Computed values

SH neutral loss (SbH2(SH)⁻ → SbH2⁻, gas phase)
functional: ωB97M-V//ωB97X-D3(BJ)
remark: not checked against measurements
energy of dissociation at 0 K: 1.65 eV

gaseous BN, name: boron mononitride
functional: r2SCAN-D4//ωB97X-D3(BJ)
remark: not checked against measurements
VIE: 11.61 eV
vertical electron affinity (VEA): 2.91 eV
VDE (anion): 3.03 eV

wurtzite AlN (P63mc), interstitial ruthenium, optimal growth conditions for doping, Ru at 0 eV on a chemical-potential scale where the pure element is 0
functional: r2SCAN with HSE06 band edges
remark: a lower state may be missing; not checked against measurements
formation energy in the +1 charge state with the Fermi level at the valence band maximum: 5.76 eV
formation energy in the 0 charge state with the Fermi level at the valence band maximum: 9.54 eV
formation energy in the -1 charge state with the Fermi level at the valence band maximum: 13.78 eV
formation energy in the -3 charge state with the Fermi level at the valence band maximum: 25.29 eV

the aqueous cleavage of the Si-Si bond of SiH2(OH)-SiH2OH (a cluster model of silicon) by HF2⁻, 3 further explicit waters, etchant at 1 mol/L, an alternative to the lowest path found, associative path
functional: r2SCAN-D4/SMD//B3LYP-D4
remark: this method missed its lab check
Gibbs free energy barrier at 25 °C (largest rise from the reactants or any preceding minimum): 71.3 kJ mol⁻¹

wurtzite Al0.67Sc0.33N(0001) film sandwiched between two Al(111) electrodes under short-circuit boundary conditions, 8 cation planes thick, ordered alloy with zigzag chains of the rarer cation, fcc Al strained to fit the film, abrupt single-domain model, with 1 N added for each outermost cation at its top interface, polarized away from the top interface, planes counted from the interface that the polarization points away from
functional: r2SCAN+rVV10
remark: not checked against measurements; an electrode reconstructed
cation ⟨q_Bader⟩ in cation layer 7: 2.23 e
cation ⟨q_Bader⟩ in cation layer 8: 2.06 e

outward O diffusion at Cu(111), 2.0 O nm⁻², initial state: lowest-energy site 2.15–4.3 Å deep, final state: lowest-energy site ≤ 2.15 Å deep
functional: BEEF-vdW on rescaled rev-vdW-DF2 geometries
overall energy barrier without zero-point correction: 0.76 eV

Si vacancy near the Si3N4/Si(001) interface, 4-fold Si-coordinated site in Si, 5.5 Å away from interface 2, EF = EV(Si), μ from elemental Si
functional: r²SCAN
remark: one site in one model; not checked against measurements
formation energy of the defect with charge q = 0: 2.55 eV
formation energy of the defect with charge q = -1: 3.33 eV
formation energy of the defect with charge q = -2: 4.38 eV

bare Si(100), with buckled dimers (p(2×2)), Si atom (in C3H9OSi; bonded to O and 3 C) of reacted SiMe3(OMe) (split into C3H9OSi (on Si) and CH3 (on Si)), coverage 0.85 per nm²
functional: r2SCAN ΔSCF on r2SCAN+rVV10 geometries
remark: not checked against measurements; other products may be lower
core-level Si 2p3/2 binding-energy shift (relative to Si bonded to O and 3 C in gaseous SiMe3(OMe)): -0.35 eV
initial-state part of the Si 2p3/2 shift (relative to Si bonded to O and 3 C in gaseous SiMe3(OMe)): 1.09 eV
final-state (screening) part of the Si 2p3/2 shift (relative to Si bonded to O and 3 C in gaseous SiMe3(OMe)): -1.44 eV

monoclinic InGaZnO4 (P2/m), antimony at the gallium position, Ga and Zn ordered in rows, charge +1, spin 1/2, about Cs symmetry, nucleus: Ga with 5 O at 1.85 to 2.24 Å, 3.43 Å from the atom with the most spin, mean of 2 alike
functional: HSE
remark: this charge is never the stable one; the isotropic part lacks core polarization
smallest-magnitude principal value of the ⁶⁹Ga hyperfine tensor: 131 MHz
intermediate-magnitude principal value of the ⁶⁹Ga hyperfine tensor: 131 MHz
gallium-69 hyperfine parameter along the principal axis of strongest coupling: 149 MHz

Si-Si bond oxidation by H2O2 in water (silicon cluster model Si(OH)3-SiH3), reactants plus 2 explicit H2O, etchant conc. 1 M, multistep oxidative route
functional: PBE0-D3(BJ)/SMD//B3LYP-D4
remark: this method missed its lab check
Gibbs free energy barrier at 25 °C (largest rise from the reactants or any preceding minimum): 78.2 kJ mol⁻¹
per-bond log10 TST rate (rate in s⁻¹) for 1 M etchant at T = 25 °C: -0.9

single Bi atom on free-standing graphene with an N-doped divacancy (4 rim C atoms replaced by N)
functional: RPBE on r2SCAN+rVV10 geometries
remark: not checked against measurements
energy barrier for passing through the monolayer from the landing site: 3.59 eV

hcp Ru(11-21) with a flat, clean surface, primitive surface mesh
functional: LAK + Boltzmann transport
remark: the same calculation in r2SCAN missed its lab check
diffuse scattering fraction 1 - p (0 for specular scattering): 0.659
surface-scattering contribution to the resistivity–thickness product per surface, thick-film limit, averaged over current directions: 5.68 μΩ cm nm
dρ/d(1/t) per surface in the thick-film limit, J ∥ [1-100]: 7.31 μΩ cm nm
dρ/d(1/t) per surface in the thick-film limit, J ∥ [11-2-6]: 4.05 μΩ cm nm
diffuse scattering fraction 1 - p before relaxation (0 for specular scattering): 0.641
slope of film resistivity versus inverse thickness per surface, thick-film limit, if surface scattering were fully diffuse: 8.62 μΩ cm nm

Hf0.5Zr0.5O2 in the polar orthorhombic Pca2_1 phase, film orientation (111), biaxial strain -1%, alloy model: one Hf16Zr16O64 SQS, domain state: single, tensor axes: 1 = long axis, 3 = P direction from the fluorite reference
functional: r2SCAN+rVV10
remark: not checked against measurements
piezoelectric stress constant e33: -1.68 C/m2
piezoelectric stress constant e31: -1.38 C/m2
piezoelectric stress constant e32: -1.67 C/m2
piezoelectric stress constant e15: -0.19 C/m2
piezoelectric stress constant e24: 0.70 C/m2

pseudomorphic Ni on graphene
functional: r2SCAN+rVV10
remark: this method missed its lab check on wetting
energy cost per film atom of growing monolayer 1 from strain-free bulk metal (negative when wetting is favoured): 1.38 eV
energy change per atom on transferring metal from its unstrained bulk to monolayer 2: 0.05 eV
energy change per atom on transferring metal from its unstrained bulk to monolayer 3: -0.01 eV
change in surface free energy from the first ML at 0 K, with the metal chemical potential set to the bulk metal: 4.22 J m-2
mean adatom binding energy in the first ML, gas-phase atom reference (positive = bound): 3.47 eV

free-standing (011) slab of polar orthorhombic (Pca21) Hf0.5Zr0.5O2 with 8 cation layers, polar axis c, Hf and Zr in alternate planes, at +3% biaxial strain, bare, faces named by its polarization as cut
functional: r2SCAN+rVV10
remark: not checked against measurements; the film left that phase as it relaxed, and what it became depends on the search
mean bond length in cation plane 1 from the P+ surface: 2.118 angstrom
mean bond length in cation plane 2 from the P+ surface: 2.137 angstrom
mean bond length in cation plane 3 from the P+ surface: 2.111 angstrom
mean bond length in cation plane 4 from the P+ surface: 2.120 angstrom
mean bond length in cation plane 5 from the P+ surface: 2.120 angstrom
mean bond length in cation plane 6 from the P+ surface: 2.111 angstrom

gaseous SnMe2(OMe)2, name: dimethoxodimethyltin
functional: binary-encounter-Bethe (BEB) theory on Hartree-Fock orbitals with an ωB97M-V threshold
remark: not checked against measurements
electron-impact TICS at 10 eV: 0.0618 Å²
electron-impact TICS at 12 eV: 0.434 Å²
electron-impact TICS at 15 eV: 1.75 Å²
electron-impact TICS at 20 eV: 5.47 Å²
electron-impact TICS at 30 eV: 11.3 Å²
electron-impact TICS at 50 eV: 16.4 Å²

B2 IrAl (Pm-3m), at the r2SCAN equilibrium geometry
functional: HSE
Sharvin conductance per unit area through the (001) plane: 0.287 ×10¹⁵ S/m²
Sharvin conductance per unit area through the (110) plane: 0.278 ×10¹⁵ S/m²
Sharvin conductance per unit area through the (111) plane: 0.277 ×10¹⁵ S/m²

monoclinic HfO2, copper at the hafnium position, charge -2, spin 1/2, about C1 symmetry, nucleus: O with 1 Cu at 2.11 Å and 3 Hf at 2.12 to 2.22 Å, 2.11 Å from the atom with the most spin
functional: PBEsol on HSE06 geometries
Fermi contact hyperfine coupling a_iso of ¹⁷O: -40.9 MHz
b(¹⁷O) in A∥ = a + 2b: -15.4 MHz
¹⁷O NQCC: -1.79 MHz
net unpaired spin inside the atomic Voronoi polyhedron: 0.094 electrons

gas-phase reaction SiCl3(OH)⁻ → SiCl2(OH)⁻ + Cl
functional: ωB97M-V//ωB97X-D3(BJ)
remark: not checked against measurements
energy of dissociation at 0 K: 2.59 eV

CoSi2(111) without adsorbates, its outer trilayer consisting of one Co plane between two Si planes, F atom (bonded to Si of the surface) of reacted CF2 (split into CF (on Co and Si) and F (on Si)), θ = 0.91 nm⁻²
functional: r2SCAN on r2SCAN+rVV10 geometries
remark: other products may be lower
F Bader charge (ground state): -0.85 e
Bader atomic charge q(F) in the core-hole final state, hole charge counted: -0.07 e
change in adsorbate Bader electron population from the ground state to the core-hole state (overestimates electron transfer): 0.27

NH2/NH-terminated β-Si3N4(0001) (6.0 NH2 nm⁻², 6.0 NH nm⁻²), loss peak (mostly the scissor of NH2 bonded to Si) in the infrared difference spectrum (after less before, reacting groups only, field normal to the surface, 20 cm-1 line width) of the step N-MoCl4* + NH3 → N-MoCl3(NH2)* + HCl (earlier: MoCl5 binds at N-H and loses Cl as HCl; one surface proton had also moved), cell area 1.5 nm²
functional: r2SCAN+rVV10
remark: not checked against measurements; the product may have lower forms
IR intensity loss per cell (equivalent single line of the same peak height): 7.3 km/mol

hydrogenated amorphous silicon carbide (SiC:H) with 42% H (modelled as Si40C44H60), reaction Si-CH3 + H2O → Si-OH + CH4 of one molecule with one Si-CH3 bond, at one 1.89 Å bond picked for a low product, with the attacked Si bonded to 3 C and 1 Si, and the leaving C to 3 H and 1 Si at angles of 107°, 107° and 119° to the bond
functional: transition-state theory on r2SCAN+rVV10
remark: not checked against measurements; the glass is a bond-switching model; no tunnelling or back reaction
log10 of the pre-exponential factor in s⁻¹ at 900 °C, including the zero-point contribution: 13.9

gaseous CrCp, name: (cyclopentadienyl)chromium
functional: ωB97M-V//ωB97X-D3(BJ)
remark: not checked against measurements
vertical electron affinity (VEA): 0.72 eV
electron affinity (adiabatic): 0.79 eV
VDE (anion): 0.91 eV

organosilicate glass (SiCOH) with one methyl group to each Si (modelled as Si22C22O33H66), one He atom, at one cell's bottleneck, centred 1.33 Å from the nearest atom of the undisturbed glass, closest contact He to H 2.20 Å
functional: r2SCAN on r2SCAN+rVV10 geometries
remark: not checked against measurements; the glass is a bond-switching model
activation energy of permeability (peak of the lowest-barrier path across the glass, gas-phase reference): 0.24 eV
diffusion energy barrier ΔE_diff (top of the easiest pathway through the glass, with the lowest-energy site as zero): 0.23 eV

interstitial B at the (211) twin boundary in θ-CuAl2, solute coverage of 1.36 nm⁻²
functional: r²SCAN
remark: not checked against measurements; may include another fault beside the boundary
segregation energy from the same sort of site in bulk CuAl2 (negative if bound) at the most stable site: -0.62 eV

clean C54-TiSi2(001), reaction Ru(dmbd)(CO)3 → C9H9O3Ru* + H* (by C-H scission; Ru(dmbd)(CO)3 = tricarbonyl(2,3-dimethylbutadiene)ruthenium), 1.57 nm² supercell
functional: RPBE//r2SCAN+rVV10
remark: r2SCAN+rVV10 missed its lab check on barriers; other bonds change too; the slab has a lower form
ΔE‡ (from the adsorbed state): 1.53 eV
transition-state energy relative to the separated reactants: 0.95 eV

bare NiAl(110), Si atom (in C6H18N3Si; bonded to 3 N, and to Ni of the surface) of reacted SiH(NMe2)3 (split into C6H18N3Si (on Al and Ni) and H (on Ni)), coverage 1.08 per nm²
functional: r2SCAN+rVV10
remark: other products may be lower
shortest Si–N bond length: 1.73 angstrom
distance from Si to its farthest bonded N neighbor: 1.88 angstrom
Si–Ni bond length to the surface: 2.19 angstrom
z coordinate relative to the highest non-hydrogen atom of the slab without adsorbate: 2.0 angstrom

gaseous BBr3(py)⁻, doublet, anion of: tribromo(pyridine)boron
functional: ωB97X-D3(BJ)
vibrational zero-point energy: 2.591 eV

gaseous CoOCl, name: chlorooxocobalt
functional: ωB97M-V without VV10//ωB97X-D3(BJ)
remark: not checked against measurements
α_iso (static, electronic): 7.03 Å3

polar orthorhombic ZrO2 whose cation sites are 3.12% La and 3.12% Ga, with 1.56% of the O sites vacant to compensate, no applied stress, one quasirandom Zr30LaGaO63 supercell, lowest-energy route found for polarity inversion of 32 f.u., path unconstrained
functional: r²SCAN
remark: not checked against measurements
polarization switching barrier: 18.3 meV per formula unit

dissociative electron attachment to gas-phase TeOF yielding TeF⁻ + O
functional: B2GP-PLYP-D3(BJ)//ωB97X-D3(BJ)
remark: not checked against measurements
thermochemical threshold at 0 K: 1.78 eV

amorphous 1:2:1 indium-gallium-zinc oxide, O atom (bonded to 1 Ga and 2 Zn at 1.80 to 1.97 Å), sample 2, generated by quenching, no defect introduced
functional: r²SCAN
remark: such values missed their lab check; a learned potential made the glass; the sign means little, as η is near 1
C_Q(¹⁷O): -4.16 MHz
EFG asymmetry parameter η: 0.94